First-principles data

Within r2SCAN on HSE06 geometries, a vanadium dopant on a Mg site in MgO (charge +1, spin 1, about D4h symmetry, nucleus: Mg with 6 O at 2.08 to 2.13 Å, 3.0 Å from the atom with the most spin, mean of 8 alike) is found to have a quadrupole coupling eQVzz/h of ²⁵Mg of 0.84 MHz and a net spin on the atom (in its Voronoi cell) of 0.002 electrons.